r2SCAN+rVV10 + harmonic transition-state theory on rescaled r2SCAN geometries and vibrations gives B_i diffusion in MoSi2 [#139] (slowest axis, ∥ (001) plane) (remark: not checked against measurements; most of the impurity would be trapped at vacancies, so a measured diffusivity would be lower) a log10 of the diffusivity in m²/s (100 °C) of -42.8, a log10 of the diffusivity in m²/s (400 °C) of -26.4, a log10 of the diffusivity in m²/s (800 °C) of -18.8, an activation energy of diffusion (Arrhenius slope at 400 °C) of 2.73 eV and a log10 of the diffusion prefactor D0 in m²/s (400 °C) of -5.9.
PBEsol + harmonic transition-state theory on rescaled r2SCAN geometries and vibrations gives S migration by the interstitial mechanism in TaSi2 [P6222] (at rest S takes a site of Si and pushes that atom out, in the fastest direction, along [001]) (remark: not checked against measurements; one saddle of the network is mostly a move of host atoms, with an assumed prefactor; most of the impurity would be trapped at vacancies, so a measured diffusivity would be lower; reaching this path from the most stable site may cost more) a log10 of the diffusivity in m²/s (100 °C) of -15.9, a log10 of the diffusivity in m²/s (400 °C) of -12.0, a log10 of the diffusivity in m²/s (800 °C) of -10.3, an activation energy of diffusion (Arrhenius slope at 400 °C) of 0.62 eV and a log10 of the diffusion prefactor D0 in m²/s (400 °C) of -7.4.
PBEsol + harmonic transition-state theory on rescaled r2SCAN geometries and vibrations predicts that F_i diffusion in NbB2 [#191] (along the fastest diffusion direction, in the (001) plane) (remark: not checked against measurements; the real crystal is probably full of vacancies, unlike this ideal one; most of the impurity would be trapped at vacancies, so a measured diffusivity would be lower) has a log10 of the diffusivity in m²/s (100 °C) of -13.3, a log10 of the diffusivity in m²/s (400 °C) of -10.5, a log10 of the diffusivity in m²/s (800 °C) of -9.1, an activation energy of diffusion (Arrhenius slope at 400 °C) of 0.47 eV and a log10 of the diffusion prefactor D0 in m²/s (400 °C) of -6.9.
r2SCAN + harmonic transition-state theory gives S migration by the interstitial mechanism in W [Pm-3n] (remark: not checked against measurements; most of the impurity would be trapped at vacancies, so a measured diffusivity would be lower) a log10 of the diffusivity in m²/s (100 °C) of -17.7, a log10 of the diffusivity in m²/s (400 °C) of -12.5, a log10 of the diffusivity in m²/s (800 °C) of -10.1, an activation energy of diffusion (Arrhenius slope at 400 °C) of 0.87 eV and a log10 of the diffusion prefactor D0 in m²/s (400 °C) of -6.0.
PBEsol + harmonic transition-state theory on rescaled r2SCAN geometries and vibrations predicts that a single C atom inserted into amorphous Ru72B28 (over-barrier hopping only, averaged over simulation cells) (remark: not checked against measurements; a site's energy may be too low, if the glass itself settled; a most stable site has a host atom moved to another place, and a lower one may have been missed; for H in metallic glasses such barriers are mostly above the measured ones; a learned potential made the glass; may be off by several orders of magnitude) has a log10 of the diffusivity in m²/s (25 °C) of -36.2, a log10 of the diffusivity in m²/s (100 °C) of -30.2 and a log10 of the diffusivity in m²/s (400 °C) of -19.7.
r2SCAN+rVV10 + harmonic transition-state theory on rescaled r2SCAN geometries and vibrations gives Ar_i diffusion in MoN [#62] (parallel to [010], the direction of highest diffusivity, at equilibrium Ar replaces one N and pushes it off its site) (remark: not checked against measurements; the small cell strains the interstitial, raising its energy; the barrier along one axis is at rougher settings; one hop wasn't confirmed by a DFT saddle, so a barrier may be higher; most of the impurity would be trapped at vacancies, so a measured diffusivity would be lower) a log10 of the diffusivity in m²/s (100 °C) of -38.1, a log10 of the diffusivity in m²/s (400 °C) of -24.5, a log10 of the diffusivity in m²/s (800 °C) of -18.1, an activation energy of diffusion (Arrhenius slope at 400 °C) of 2.26 eV and a log10 of the diffusion prefactor D0 in m²/s (400 °C) of -7.5.
PBEsol + harmonic transition-state theory on rescaled r2SCAN geometries and vibrations predicts that an extra N atom in amorphous Ir45Ta55 (mean over cells, no tunneling) (remark: not checked against measurements; for H in metallic glasses such barriers are mostly above the measured ones; a learned potential made the glass; may be off by several orders of magnitude) has a log10 of the diffusivity in m²/s (25 °C) of -55.5, a log10 of the diffusivity in m²/s (100 °C) of -45.7 and a log10 of the diffusivity in m²/s (400 °C) of -28.2.
r2SCAN + harmonic transition-state theory gives a single Cl atom inserted into amorphous Ta4N (over-barrier hopping only, averaged over simulation cells) (remark: not checked against measurements; a most stable site has a host atom moved to another place, and a lower one may have been missed; for H in metallic glasses such barriers are mostly above the measured ones; a learned potential made the glass; may be off by several orders of magnitude) a log10 of the diffusivity in m²/s (25 °C) of -57.5, a log10 of the diffusivity in m²/s (100 °C) of -47.4 and a log10 of the diffusivity in m²/s (400 °C) of -29.3.
RPBE + harmonic transition-state theory on rescaled r2SCAN geometries and vibrations gives F_i diffusion in Ta4N5 [#87] (F kicks out N and occupies its site en route, parallel to [001], the direction of fastest transport) (remark: not checked against measurements; the barrier for three-dimensional diffusion is at rougher settings; one hop wasn't confirmed by a DFT saddle, so a barrier may be higher; most of the impurity would be trapped at vacancies, so a measured diffusivity would be lower) a log10 of the diffusivity in m²/s (100 °C) of -40.5, a log10 of the diffusivity in m²/s (400 °C) of -25.2, a log10 of the diffusivity in m²/s (800 °C) of -18.1, an activation energy of diffusion (Arrhenius slope at 400 °C) of 2.54 eV and a log10 of the diffusion prefactor D0 in m²/s (400 °C) of -6.1.
r2SCAN + harmonic transition-state theory predicts that S_i diffusion in TiC [#225] (stable configuration: substitutional S on the C sublattice plus the ejected C atom) (remark: not checked against measurements; the lowest interstitial has a host atom off its site, which may take a high barrier to reach; in the undisturbed crystal it would dissolve less, bind to vacancies much more strongly and perhaps move faster; a lower path may have been missed; most of the impurity would be trapped at vacancies, so a measured diffusivity would be lower; reaching this path from the most stable site may cost more) has a log10 of the diffusivity in m²/s (100 °C) of -83.3, a log10 of the diffusivity in m²/s (400 °C) of -49.5, a log10 of the diffusivity in m²/s (800 °C) of -33.9, an activation energy of diffusion (Arrhenius slope at 400 °C) of 5.61 eV and a log10 of the diffusion prefactor D0 in m²/s (400 °C) of -7.5.
r2SCAN + harmonic transition-state theory gives O migration by the interstitial mechanism in TiTaN2 [I41/amd] (on the way O takes a site of N and pushes that atom out, in the fastest direction, along [001]) (remark: not checked against measurements; the real crystal is probably full of vacancies, unlike this ideal one; one saddle of the network is mostly a move of host atoms, with an assumed prefactor; most of the impurity would be trapped at vacancies, so a measured diffusivity would be lower) a log10 of the diffusivity in m²/s (100 °C) of -20.4, a log10 of the diffusivity in m²/s (400 °C) of -14.2, a log10 of the diffusivity in m²/s (800 °C) of -11.3, an activation energy of diffusion (Arrhenius slope at 400 °C) of 1.03 eV and a log10 of the diffusion prefactor D0 in m²/s (400 °C) of -6.5.
RPBE + harmonic transition-state theory on rescaled r2SCAN geometries and vibrations predicts that a single C atom inserted into amorphous W36Si14N50 (over-barrier hopping only, averaged over simulation cells) (remark: not checked against measurements; a cell of the glass isn't fully settled; the settled glass's own saddles weren't calculated, which makes the barrier unsure; a most stable site has a host atom moved to another place, and a lower one may have been missed; the glass itself settled at a site, which makes this unsure; the glass itself settled at a saddle, which makes this unsure; leaves out a cell with no converged saddle; for H in metallic glasses such barriers are mostly above the measured ones; a learned potential made the glass; may be off by several orders of magnitude) has a log10 of the diffusivity in m²/s (25 °C) of -60.7, a log10 of the diffusivity in m²/s (100 °C) of -49.9 and a log10 of the diffusivity in m²/s (400 °C) of -30.6.
r2SCAN + harmonic transition-state theory gives N migration by the interstitial mechanism in HfB2 [P6/mmm] (in the fastest direction, within the (001) plane) (remark: not checked against measurements; a lower path may have been missed) a log10 of the diffusivity in m²/s (100 °C) of -23.7, a log10 of the diffusivity in m²/s (400 °C) of -16.3, a log10 of the diffusivity in m²/s (800 °C) of -12.9, an activation energy of diffusion (Arrhenius slope at 400 °C) of 1.22 eV and a log10 of the diffusion prefactor D0 in m²/s (400 °C) of -7.2.
PBEsol + harmonic transition-state theory on rescaled r2SCAN geometries and vibrations predicts that Ar_i diffusion in CoSi2 [#225] (stable configuration: substitutional Ar on the Co sublattice plus the ejected Co atom) (remark: not checked against measurements; the small cell strains the saddle, raising its energy; one saddle of the network is mostly a move of host atoms, with an assumed prefactor; an unconverged hop may be higher; a lower path may have been missed) has a log10 of the diffusivity in m²/s (100 °C) of -45.6, a log10 of the diffusivity in m²/s (400 °C) of -28.2, a log10 of the diffusivity in m²/s (800 °C) of -20.1, an activation energy of diffusion (Arrhenius slope at 400 °C) of 2.90 eV and a log10 of the diffusion prefactor D0 in m²/s (400 °C) of -6.6.
r2SCAN + harmonic transition-state theory predicts that He migration by the interstitial mechanism in NbAl3 [I4/mmm] (in the fastest direction, within the (001) plane) (remark: not checked against measurements; one hop wasn't confirmed by a DFT saddle, so a barrier may be higher; most of the impurity would be trapped at vacancies, so a measured diffusivity would be lower) has a log10 of the diffusivity in m²/s (100 °C) of -17.1, a log10 of the diffusivity in m²/s (400 °C) of -12.0, a log10 of the diffusivity in m²/s (800 °C) of -9.7, an activation energy of diffusion (Arrhenius slope at 400 °C) of 0.85 eV and a log10 of the diffusion prefactor D0 in m²/s (400 °C) of -5.7.
PBEsol + harmonic transition-state theory on rescaled r2SCAN geometries and vibrations gives I_i diffusion in TiSi2 [#63] (resting configuration: I substituting for Si, displaced Si atom pushed off its site, minimum-diffusivity direction [010]) (remark: not checked against measurements; the lowest interstitial has a host atom off its site, which may take a high barrier to reach; the small cell strains the interstitial, raising its energy; the small cell strains the saddle, raising its energy; a lower path may have been missed; most of the impurity would be trapped at vacancies, so a measured diffusivity would be lower; reaching this path from the most stable site may cost more) a log10 of the diffusivity in m²/s (100 °C) of -47.2, a log10 of the diffusivity in m²/s (400 °C) of -29.0, a log10 of the diffusivity in m²/s (800 °C) of -20.6, an activation energy of diffusion (Arrhenius slope at 400 °C) of 3.02 eV and a log10 of the diffusion prefactor D0 in m²/s (400 °C) of -6.4.